With r²SCAN, we obtain for Y2AlInO6 in Cm, no. 8 (biaxial ε_∥ = -2%, (100) plane) (remark: without LO-TO splitting) a highest zone-center phonon of 769 cm-1.
Calculations on HfNb4 in R-3m, no. 166 with HSE12 yield a volume of 18.7 Å³/atom.